{"compound": "Hf3ZrO8", "space_group": "P-4m2, no. 115", "method": "LDA", "calculated smallest direct gap [eV]": 4.297}
{"compound": "Sr2Cu2O5", "space_group": "Pbam", "system": "+2.4% uniaxial strain along [100], other dimensions held", "method": "HSEsol", "remark": "doubtful", "calculated smallest direct gap [eV]": 0.770}
{"compound": "Sr2SiO4", "space_group": "I4/mmm", "method": "TASK", "calculated smallest direct gap [eV]": 6.452}
{"compound": "Cu2HfSSe2", "space_group": "C2/m, no. 12", "method": "HSE06", "calculated smallest direct gap [eV]": 1.617, "median energy of the optical transitions [eV]": 5.177}
{"compound": "AgAlGeS4", "space_group": "I-4, no. 82", "system": "+1% uniaxial strain along [001]", "method": "HSE06", "calculated smallest direct gap [eV]": 3.435, "hole mass (harmonic mean over directions) [m_e]": 1.300, "median energy of the optical transitions [eV]": 6.895}
{"compound": "LiS", "space_group": "P6_3/mmc, no. 194", "method": "HSE06", "calculated smallest direct gap [eV]": 2.302}
{"compound": "CsZnCdBO3Cl2", "space_group": "R3, no. 146", "system": "at 0.5 GPa", "method": "LDA", "calculated smallest direct gap [eV]": 3.542}
{"compound": "fergusonite LuNbO4", "space_group": "C2/c", "method": "HSE06", "calculated smallest direct gap [eV]": 5.419, "hole mass (harmonic mean over directions) [m_e]": 1.678}
{"compound": "Ta3NbO10", "space_group": "Cm", "method": "evGW@r²SCAN", "calculated smallest direct gap [eV]": 3.820}
{"compound": "InSe", "space_group": "C2/m, no. 12", "system": "-1% uniaxial strain along [100]", "method": "HSE06+D3", "calculated smallest direct gap [eV]": 2.062, "energy relative to the unstrained cell [meV/atom]": 0.491, "uniaxial stress, positive in tension [GPa]": -0.617, "measured": "unstrained InSe (rhombohedral, R3m): smallest direct gap = 1.35 eV"}
{"compound": "C12H14Cl2N2O8", "space_group": "P-1, no. 2", "system": "at 4.5 GPa", "method": "GW (G₀W₀@r²SCAN)", "calculated smallest direct gap [eV]": 6.001}
{"compound": "La2PbI2", "space_group": "R-3m", "system": "-1% biaxial strain in the (001) plane", "method": "GW (G₀W₀@r²SCAN)", "calculated smallest direct gap [eV]": 0.790, "median energy of the optical transitions [eV]": 2.133}